DFT results

Task: estimate the r2SCAN ΔSCF on r2SCAN+rVV10 geometries result for a B atom (bonded to 3 F, and to O of the surface) of intact adsorbed BF3 on hydroxylated α-Al2O3(0001) surface with 15.3 bridging OH groups per nm² (coverage = 0.73/nm2) (remark: its lab check passed, but had no case like this).
Answer: boron 1s ionisation energy referred to the adsorbate-free surface's vacuum level after calibration against a single measured line 198.78 eV

Q: What does PBEsol give for hexagonal KAg2 (P63/mmc) (after r2SCAN structural relaxation)?
A: The average Fermi velocity is 8.62 ×10⁵ m/s.

Task: estimate the rev-vdW-DF2 with spin-orbit coupling result for a van der Waals stack of 4 WS2 layers ordered AbA, BcB, CaC, AbA from the bottom up (stacking order: bottom → top, anions: uppercase, doping: symmetric dual gate, carrier temperature: 300 K, geometry: fixed) (remark: not checked against measurements).
Answer: fraction of the 2DHG in layer 3 from the bottom at sheet density ps = 1×10¹³ cm⁻² 0.45, fraction of the 2DHG in layer 4 from the bottom at sheet density ps = 1×10¹³ cm⁻² 0.20, fraction of the 2DHG in layer 1 from the bottom at sheet density ps = 0.3×10¹³ cm⁻² 0.05, fraction of the 2DHG in layer 2 from the bottom at sheet density ps = 0.3×10¹³ cm⁻² 0.28, fraction of the 2DHG in layer 3 from the bottom at sheet density ps = 0.3×10¹³ cm⁻² 0.48 and fraction of the 2DHG in layer 4 from the bottom at sheet density ps = 0.3×10¹³ cm⁻² 0.20

Task: estimate the PBEsol ΔSCF on r2SCAN+rVV10 geometries result for a Si atom (in C4H11NSi; bonded to H and N, and to 2 Ru and Al of the surface) of reacted SiH3(NEt2) (split into C4H11NSi (on Al and Ru) and 2 × H (on Ru)) on bare, unpassivated (110) RuAl (coverage = 1.00/nm2) (remark: not checked against measurements; other products may be lower).
Answer: core-level Si 2p3/2 binding-energy shift (relative to Si bonded to 3 H and N in gaseous SiH3(NEt2), after adding the adsorbate-free surface's work function) -2.32 eV

Task: estimate the LAK on r2SCAN geometries result for an O atom (bonded to 1 In and 2 Ga at 1.84 to 2.09 Å) in a-InGaZnO4 cooled at a rate of 3 × 10¹² K/s (pristine structure from quench run 7) (remark: such values missed their lab check; a learned potential made the glass).
Answer: electric quadrupole coupling constant C_Q of the O-17 nucleus 5.43 MHz

Task: estimate the r²SCAN result for the hydrogen-decorated oxygen vacancy close to the a-Al2O3/bixbyite-In2O3(001) interface (in bixbyite In2O3, 7.3 Å from interface 1) (remark: one site in one model; the passivant doesn't stay bonded at the defect; its depth differs with its charge; the same calculation in HSE06 missed its lab check).
Answer: charge-transition level (+3/+1) above the valence band edge of bixbyite In2O3 1.55 eV

Q: What does rev-vdW-DF2//r2SCAN+rVV10 give for the removal of one surface atom as H2O(g) on reorganized amorphous Ta2O5 surface with OH termination after HF adsorption to a coverage of 3.1 nm⁻² (1.27 nm^2 surface supercell) (remark: not checked against measurements; an upper bound; one patch of a glass that a learned potential made)?
A: The E_removal (easiest site found, any ligands from the surface) is 0.98 eV.

Task: estimate the r²SCAN result for B on Si's site next to interstitial Na in alpha-quartz SiO2 (P3221) (charge 0, C1 symmetry, local vibrational mode: the 2nd highest of 3, in a phonon gap).
Answer: polar angle θ of the displacement relative to c (defect B) 38 degrees

Q: What does r²SCAN give for a pair made of the oxygen vacancy and silicon incorporated on the zirconium sublattice in monoclinic ZrO2 (P21/c) (most favourable atomic arrangement for each defect charge) (remark: not checked against measurements)?
A: The P_min (q = +2, EF at VBM), lowest principal value of the elastic dipole tensor Pij (P > 0 for expansion) is -15.7 eV, the elastic dipole P_mid (intermediate eigenvalue, positive for outward expansion of the crystal), charge +2, EF = VBM is -5.9 eV and the maximum principal elastic dipole, charge +2, EF − E_VBM = 0 (positive for expansion) is 10.0 eV.

Q: What does binary-encounter-Bethe (BEB) theory on Hartree-Fock orbitals with an ωB97M-V threshold give for gaseous PCl2(OtBu) (name: (tert-butoxy)dichlorophosphine) (remark: not checked against measurements)?
A: The electron-impact total ionization cross section (TICS) at 10 eV is 0.0428 Å², the electron-impact total ionization cross section (TICS) at 12 eV is 0.373 Å², the electron-impact total ionization cross section (TICS) at 15 eV is 1.87 Å², the electron-impact total ionization cross section (TICS) at 20 eV is 6.24 Å², the electron-impact total ionization cross section (TICS) at 30 eV is 12.9 Å² and the electron-impact total ionization cross section (TICS) at 50 eV is 18.8 Å².

Q: What does DD-r2SCAN give for a pair made of carbon incorporated on the silicon sublattice and boron incorporated on the silicon sublattice in beta-Si3N4 (most favourable atomic arrangement for each defect charge) (remark: the pair may not be bound; not checked against measurements)?
A: The relaxation volume in charge state -1 with the Fermi level at the valence band maximum is -17.7 Å³, the relaxation volume (charge state -1, electron reservoir at the CBM) is -19.9 Å³, the strain derivative of the defect formation energy, dE_f/dε, for biaxial tension in the (001) plane, q = -1, EF at the VBM is 475 meV/%, the strain derivative of the defect formation energy for uniaxial stress along [100] (tensile strain positive), charge state -1, EF at the VBM, minimum over defect orientations is 126 meV/% and the strain coefficient of the formation energy (tension positive) for uniaxial loading along [100] with free lateral relaxation, most positive over orientations, charge -1, Fermi level at EV is 152 meV/%.

Q: What does ωB97M-V/C-PCM//B3LYP-D4 give for the aqueous cleavage of the Si-H bond of Si(GeH3)3-H (a cluster model of SiGe) by water (3 further explicit waters, in pure water, associative path) (remark: this method missed its lab check; in ωB97M-V/SMD it lies below a neighboring minimum, so is no barrier from that side)?
A: The first transition-state Gibbs energy referenced to infinitely separated reactants (silicon–oxygen bond formation and 2 hydrogen transfers, 25 °C) is 121.2 kJ mol⁻¹.

Q: What does PBE0-D3(BJ)//ωB97X-D3(BJ) give for the gas-phase bond fission of ClCN yielding CN + Cl (parent molecule: cyanogen chloride) (remark: not checked against measurements)?
A: The bond dissociation energy (BDE) at 0 K is 4.59 eV.

Q: What does HSE06 on r2SCAN geometries give for an O atom (bonded to 1 In and 3 Zn; 3.80 Å from the defect) at interstitial H (charge -1; as H on metal; nearest metals Zn at 1.6 Å, Zn at 1.8 Å, In at 2.2 Å, Zn at 2.6 Å and Zn at 3.4 Å) in amorphous In-Zn oxide (In:Zn = 1:3) (remark: such values missed their lab check; a learned potential made the glass; usually not the lowest form at this charge; includes a lasting rearrangement of the glass)?
A: The electric quadrupole coupling constant C_Q of the O-17 nucleus is 4.29 MHz.

Q: What does r2SCAN+rVV10//rev-vdW-DF2 give for chd adsorbed on Ru/Si-terminated CsCl-type RuSi(110) (chd: 1,3-cyclohexadiene) (remark: the same calculation in rev-vdW-DF2 missed its lab check on binding energies)?
A: The harmonic Gibbs free energy of adsorption at 10 Pa and 200 °C is -0.26 eV, the harmonic Gibbs free energy of adsorption at 10 Pa and 300 °C is 0.02 eV and the harmonic Gibbs free energy of adsorption at 10 Pa and 400 °C is 0.30 eV.

Task: estimate the r2SCAN-D4//ωB97X-D3(BJ) result for the gas-phase electron-impact dissociative ionization e + AlClBr → AlCl⁺ + Br + 2e (remark: not checked against measurements).
Answer: 0 K thermochemical limit for the reaction 11.67 eV

Q: What does RPA+rSE@PBEsol//r2SCAN+rVV10 give for atomic oxygen on bare m-HfO2(-111) (adsorbate loading of 0.76 per nm²) (remark: not checked against measurements)?
A: The ΔE_ads (negative means binding) is -2.60 eV.

Task: estimate the PBEsol ΔSCF on r2SCAN geometries result for a pair made of silicon incorporated on the zinc sublattice and copper incorporated on the zinc sublattice in wurtzite ZnO (P63mc) (charge +1, atom: Zn with 4 O at 1.98 to 2.00 Å and 1 Cu at 2.70 Å, 2.7 Å from the defect) (remark: such values missed their lab check, which had only other elements).
Answer: Zn 2p XPS chemical shift relative to the defect-free host 0.24 eV

Task: estimate the rev-vdW-DF2//PBE0-D3(BJ) result for the gas-phase reaction WO2I → WOI + O (remark: not checked against measurements).
Answer: ΔHr(T = 298 K) 745.1 kJ mol⁻¹

Task: estimate the PBEsol on HSE06 geometries result for a vacancy of In next to a vacancy of P in zinc-blende InP (F-43m) (charge -1, spin 1/2, about C3v symmetry, nucleus: In with 4 P at 2.55 to 2.58 Å, 4.06 Å from the atom with the most spin, mean of 3 alike) (remark: this charge is never the stable one).
Answer: integrated spin magnetization in the atom's Voronoi volume 0.009 electrons

Task: estimate the PBEsol result for monoclinic (P21/c) HfO2 with Al on 6.25% of the cation sites and compensating vacancies on 1.56% of the O sites (clamped to the polar phase's (001) plane at -1% biaxial strain, in its own lowest orientation, one quasi-random Hf30Al2O63 cell) (remark: not checked against measurements).
Answer: energy difference from the polar Pca2_1 film, E − E_film(Pca2_1) -45.5 meV per formula unit

Task: estimate the r2SCAN+rVV10 result for the reaction H* + H* → H2(g) (recombinative desorption) at two neighbouring rebonded atoms at a step's foot (Si-H and Ge-H) on otherwise clean, 2×1-reconstructed (001) face of silicon with rebonded steps of type SB (periodic surface cell, 4.73 nm²) (remark: not checked against measurements; a structure isn't fully relaxed; the steps were kept buckled, though a level form with spins is lower in some methods).
Answer: reaction energy ΔEr to the isolated products 1.78 eV, ΔE_rxn (adsorbed products, before desorption) 1.72 eV and desorption energy of the volatile product 0.06 eV

Task: estimate the ωB97M-V//ωB97X-D3(BJ) result for the electron-attachment-induced fragmentation of vapor-phase WHCl into WH⁻ and neutral Cl (remark: not checked against measurements).
Answer: 0 K thermochemical limit for the reaction 3.46 eV

Q: What does LAK ΔSCF on r2SCAN geometries give for a Ga atom (with a share of the trapped electrons; neighbours O at 1.81 and 1.87 Å; nearest metal In at 2.80 Å; 2.3 Å from the defect) at an O vacancy holding one H (charge -1; as H on metal; the missing O was bonded to 1 In, 1 Ga and 2 Zn; nearest metals Zn at 2.0 Å, In at 2.1 Å, Zn at 2.3 Å, Ga at 2.4 Å and Zn at 2.9 Å) in non-crystalline In–Ga–Zn oxide with [In]:[Ga]:[Zn] = 5:1:6 (remark: not checked against measurements; a learned potential made the glass; it may ionize in a larger cell; metals trap two of the electrons, and in HSE06 such forms are almost never as stable as charge +1; without the cell's charged background, about 0.2 eV higher per unit of positive charge)?
A: The EB(Ga 2p) − ⟨EB(Ga 2p, defect-free film)⟩ is -0.23 eV.